First-principles data

Compound & Symmetry & Method & Result & observed \\
\hline
Ga2TeSe2 & I41md & Boltzmann equation in r2SCAN+rVV10 & share of the lattice thermal conductivity that is tunnelling between modes at 300 K by the Boltzmann equation in r2SCAN 2.00 %; ratio of the best direction's lattice thermal conductivity to the worst's at 300 K by the Boltzmann equation in r2SCAN 1.04; lattice thermal conductivity in its worst direction at 300 K by the Boltzmann equation in r2SCAN 3.01 W/(m K); mean width of the phonons, as a share of their frequency, at 300 K by the Boltzmann equation in r2SCAN 1.10 %; mean lattice thermal conductivity in r2SCAN with dispersion forces at 300 K 3.1 W/(m K) & - \\
Sn3In4O12 & P-1 & Boltzmann equation in r2SCAN & share of the lattice thermal conductivity that is tunnelling between modes at 300 K by the Boltzmann equation in r2SCAN 18.35 %; ratio of the best direction's lattice thermal conductivity to the worst's at 300 K by the Boltzmann equation in r2SCAN 1.37; lattice thermal conductivity in r2SCAN at 300 K in the worst direction 3.45 W/(m K); mean width of the phonons, as a share of their frequency, at 300 K by the Boltzmann equation in r2SCAN 2.80 %; mean lattice thermal conductivity at 300 K by the Boltzmann equation in r2SCAN 3.94 W/(m K) & - \\
Ga10CaO16 & R3m & Boltzmann equation in r2SCAN & share of the lattice thermal conductivity that is tunnelling between modes at 300 K by the Boltzmann equation in r2SCAN 17.67 %; ratio of the best direction's lattice thermal conductivity to the worst's at 300 K by the Boltzmann equation in r2SCAN 1.40; lattice thermal conductivity in its worst direction at 300 K by the Boltzmann equation in r2SCAN 3.97 W/(m K); mean width of the phonons, as a share of their frequency, at 300 K by the Boltzmann equation in r2SCAN 2.72 %; mean lattice thermal conductivity in r2SCAN at 300 K 4.5 W/(m K) & - \\
Ca3GeN3 & R-3 & Boltzmann equation in r2SCAN & share of the lattice thermal conductivity that is tunnelling between modes at 300 K by the Boltzmann equation in r2SCAN 5.18 %; ratio of the best direction's lattice thermal conductivity to the worst's at 300 K by the Boltzmann equation in r2SCAN 1.11; lattice thermal conductivity in its worst direction at 300 K by the Boltzmann equation in r2SCAN 6.43 W/(m K); mean width of the phonons, as a share of their frequency, at 300 K by the Boltzmann equation in r2SCAN 1.61 %; mean lattice thermal conductivity in r2SCAN at 300 K 6.9 W/(m K) & - \\
zinc-blende AlAs & F-43m & Boltzmann equation in r2SCAN & share of the lattice thermal conductivity that is tunnelling between modes at 300 K by the Boltzmann equation in r2SCAN 0.32 %; ratio of the best direction's lattice thermal conductivity to the worst's at 300 K by the Boltzmann equation in r2SCAN 1.00; lattice thermal conductivity in its worst direction at 300 K by the Boltzmann equation in r2SCAN 102.14 W/(m K); mean width of the phonons, as a share of their frequency, at 300 K by the Boltzmann equation in r2SCAN 0.28 %; mean lattice thermal conductivity at 300 K by the Boltzmann equation in r2SCAN 102.14 W/(m K) & thermal conductivity 84 W/(m K) (sphalerite, 300 K) \\
Cu3AsTe4 & I-42m & Boltzmann equation in r2SCAN & share of the lattice thermal conductivity that is tunnelling between modes at 300 K by the Boltzmann equation in r2SCAN 1.53 %; mean width of the phonons, as a share of their frequency, in r2SCAN at 300 K 1.4 % & - \\
Cu2MgGeTe4 & I-42m & Boltzmann equation in r2SCAN & share of the lattice thermal conductivity that is tunnelling between modes at 300 K by the Boltzmann equation in r2SCAN 1.29 %; ratio of the best direction's lattice thermal conductivity to the worst's at 300 K by the Boltzmann equation in r2SCAN 1.23; lattice thermal conductivity in its worst direction at 300 K by the Boltzmann equation in r2SCAN 5.51 W/(m K); mean width of the phonons, as a share of their frequency, in r2SCAN at 300 K 1.4 %; mean lattice thermal conductivity at 300 K by the Boltzmann equation in r2SCAN 6.38 W/(m K) & - \\
clinohedrite (CaZnSiO4·H2O) & - & Boltzmann equation in r2SCAN & share of the lattice thermal conductivity that is tunnelling between modes at 300 K by the Boltzmann equation in r2SCAN 8.00 %; ratio of the best direction's lattice thermal conductivity to the worst's at 300 K by the Boltzmann equation in r2SCAN 1.38; lattice thermal conductivity in its worst direction at 300 K by the Boltzmann equation in r2SCAN 3.60 W/(m K); mean width of the phonons, as a share of their frequency, at 300 K by the Boltzmann equation in r2SCAN 2.30 %; mean lattice thermal conductivity in r2SCAN at 300 K 4.4 W/(m K) & - \\
In2Zn5S8 & I-4m2 & Boltzmann equation in r2SCAN & share of the lattice thermal conductivity that is tunnelling between modes at 300 K by the Boltzmann equation in r2SCAN 1.61 %; ratio of the lattice thermal conductivity in r2SCAN at 300 K in the best direction to that in the worst 1.07; lattice thermal conductivity in r2SCAN at 300 K in the worst direction 9.69 W/(m K); mean width of the phonons, as a share of their frequency, in r2SCAN at 300 K 1.6 %; mean lattice thermal conductivity at 300 K by the Boltzmann equation in r2SCAN 9.93 W/(m K) & - \\
LaYO2(O2) & Cm & Boltzmann equation in r2SCAN & share of the lattice thermal conductivity that is tunnelling between modes at 300 K by the Boltzmann equation in r2SCAN 2.13 %; ratio of the best direction's lattice thermal conductivity to the worst's at 300 K by the Boltzmann equation in r2SCAN 1.36; lattice thermal conductivity in its worst direction at 300 K by the Boltzmann equation in r2SCAN 6.88 W/(m K); mean width of the phonons, as a share of their frequency, at 300 K by the Boltzmann equation in r2SCAN 1.91 %; mean lattice thermal conductivity in r2SCAN at 300 K 8.47 W/(m K) & - \\
RuSe2 & Pa-3 & Boltzmann equation in r2SCAN & share of the lattice thermal conductivity that is tunnelling between modes at 300 K by the Boltzmann equation in r2SCAN 1.11 %; ratio of the best direction's lattice thermal conductivity to the worst's at 300 K by the Boltzmann equation in r2SCAN 1.00; lattice thermal conductivity in its worst direction at 300 K by the Boltzmann equation in r2SCAN 22.23 W/(m K); mean width of the phonons, as a share of their frequency, at 300 K by the Boltzmann equation in r2SCAN 0.17 %; mean lattice thermal conductivity at 300 K by the Boltzmann equation in r2SCAN 22.23 W/(m K) & - \\
InBiS4 & P2/m & Boltzmann equation in r2SCAN+rVV10 & share of the lattice thermal conductivity that is tunnelling between modes at 300 K by the Boltzmann equation in r2SCAN 4.00 %; mean width of the phonons, as a share of their frequency, at 300 K by the Boltzmann equation in r2SCAN 3.20 % & - \\
ZnBeSi2As4 & I-4 & Boltzmann equation in r2SCAN & share of the lattice thermal conductivity that is tunnelling between modes at 300 K by the Boltzmann equation in r2SCAN 0.00 %; ratio of the best direction's lattice thermal conductivity to the worst's at 300 K by the Boltzmann equation in r2SCAN 1.11; lattice thermal conductivity in its worst direction at 300 K by the Boltzmann equation in r2SCAN 36.37 W/(m K); mean width of the phonons, as a share of their frequency, at 300 K by the Boltzmann equation in r2SCAN 0.40 %; mean lattice thermal conductivity at 300 K by the Boltzmann equation in r2SCAN 39.13 W/(m K) & - \\
La3GaO6 & Cmc21 & Boltzmann equation in r2SCAN & share of the lattice thermal conductivity that is tunnelling between modes at 300 K by the Boltzmann equation in r2SCAN 11.48 %; ratio of the best direction's lattice thermal conductivity to the worst's at 300 K by the Boltzmann equation in r2SCAN 1.65; lattice thermal conductivity in its worst direction at 300 K by the Boltzmann equation in r2SCAN 2.54 W/(m K); mean width of the phonons, as a share of their frequency, at 300 K by the Boltzmann equation in r2SCAN 2.58 %; mean lattice thermal conductivity in r2SCAN at 300 K 3.23 W/(m K) & - \\
cubic BAs & F-43m & Boltzmann equation in r2SCAN & share of the lattice thermal conductivity that is tunnelling between modes at 300 K by the Boltzmann equation in r2SCAN 0.04 %; ratio of the best direction's lattice thermal conductivity to the worst's at 300 K by the Boltzmann equation in r2SCAN 1.00; lattice thermal conductivity in its worst direction at 300 K by the Boltzmann equation in r2SCAN 1408.43 W/(m K); mean width of the phonons, as a share of their frequency, at 300 K by the Boltzmann equation in r2SCAN 0.03 %; mean lattice thermal conductivity in r2SCAN at 300 K 1408.4 W/(m K) & thermal conductivity 1000 W/(m K) (zincblende, single crystal, grown by chemical vapor transport) \\
dehydroxylated pyrophyllite (Al2Si4O11) & - & Boltzmann equation in r2SCAN+D4 & share of the lattice thermal conductivity that is tunnelling between modes at 300 K by the Boltzmann equation in r2SCAN 7.11 %; mean lattice thermal conductivity at 300 K by the Boltzmann equation in r2SCAN 8.02 W/(m K); mean width of the phonons, as a share of their frequency, in r2SCAN with dispersion forces at 300 K 2.3 %; lattice thermal conductivity in its worst direction at 300 K by the Boltzmann equation in r2SCAN 1.42 W/(m K); ratio of the lattice thermal conductivity in r2SCAN with dispersion forces at 300 K in the best direction to that in the worst 8.9 & - \\